DFT results

formula & symmetry & theory & magnetic moment [μB per atom] \\
\hline
Sn$_{3}$Ta$_{2}$S$_{4}$ & R-3m, #166 & vdW-DF3-opt2 & 0.0 \\